Q: What does r2SCAN+rVV10 give for the etch step (*Ge)SiH2F → *GeF + SiH2(g) (SiH2 leaving) on Ge(111), with one H on each top Ge atom (1.25 nm² cell) (remark: other bonds change too)?
A: The ΔZPE of reaction to the separated products is -0.18 eV.